* Ca₂Au₅Al₂ (space group P4/mmm, No. 123): optB88-vdW (remark: doubtful) N(E) within ~0.2 eV of EF 0.420 states/eV per atom
* TiIr₂Ni (space group I-4m2, No. 119), constrained to the TiCo₂Ni lattice: GAM N(E) within ~0.2 eV of EF 1.178 states/eV per atom, average vF 2.075 10⁵ m/s, highest spin magnetic moment among all atomic sites 0.000 μ_B
* ScTi3Bi2P2 (space group P3m1): LDA N(E) within ~0.2 eV of EF 0.718 states/eV per atom, polycrystalline shear modulus in the Voigt-Reuss-Hill approximation 44.14 GPa, polycrystalline Young's modulus (Hill) 116.9 GPa, stiffness matrix element C11 140.4 GPa, stiffness matrix element C12 99.99 GPa, stiffness matrix element C13 87.96 GPa
* Si₄C₃Ge (space group Pm, No. 6), under +2.4% shear between [100] and [010]: PBEsol N(E) within ~0.2 eV of EF 0.134 states/eV per atom, strain energy Es 2.210 meV/atom, shear stress component 2.356 GPa
* Hf₂Ir₃Ni₄ (space group C2/m, No. 12): optPBE-vdW N(E) within ~0.2 eV of EF 0.923 states/eV per atom
* FeTi₂Si₂ (space group C2/m, No. 12): r²SCAN+rVV10 N(E) within ~0.2 eV of EF 0.501 states/eV per atom
* Nb₂C (space group P-3m1, No. 164), +0.75% equibiaxial strain in (10-10): HSE06 N(E) within ~0.2 eV of EF 0.222 states/eV per atom, average vF 3.710 10⁵ m/s, strain energy Es 1.674 meV/atom, average in-plane stress (tensile positive) 2.985 GPa
* Ti2ReS3Se3 (space group Cm): rVV10 N(E) within ~0.2 eV of EF 0.319 states/eV per atom
* V₂GaC (space group P6₃/mmc, No. 194), +2% biaxial strain parallel to (0001), zero out-of-plane strain: HSE12 N(E) within ~0.2 eV of EF 0.387 states/eV per atom, strain energy Es 13.62 meV/atom, average in-plane stress (tensile positive) 8.713 GPa
* Sb4SSe5 (space group C2/m): PBEsol N(E) within ~0.2 eV of EF 0.158 states/eV per atom
* Co6CAs2 (space group P-31m), at 10 GPa: r2SCAN N(E) within ~0.2 eV of EF 0.664 states/eV per atom, spin polarization ratio near the Fermi energy -35.63 %, highest spin magnetic moment among all atomic sites 1.108 μ_B
* Pt₂ZnGe₂ (space group P-3m1, No. 164): mTASK N(E) within ~0.2 eV of EF 0.363 states/eV per atom